BAl3N4 (space group P3m1); GGA-PBE; density: 3.217 g/cm³; mean distance to the nearest neighbour: 1.770 Å; lattice constant a: 3.011 Å; lattice constant c: 9.714 Å; mean distance from the B site to its 4 nearest neighbours: 1.742 Å
FeAs (space group F-43m); GGA-PBEsol; density: 6.271 g/cm³; mean distance to the nearest neighbour: 2.240 Å; lattice constant a: 5.174 Å; shortest distance from Fe to another atom: 2.240 Å; vs experiment: FeAs (Pnma): density 7.83 g/cm³ (298 K)
Sr2Fe2O5 (space group P4/mmm), spins alternating (100) planes; GGA-PBE; density: 5.252 g/cm³; mean distance to the nearest neighbour: 2.044 Å
PtPdGe2 (space group P21); GGA-PBEsol; density: 11.81 g/cm³; mean distance to the nearest neighbour: 2.553 Å; lattice constant a: 5.044 Å; lattice constant b: 4.881 Å; lattice constant c: 5.153 Å; β of the conventional cell: 97.99 °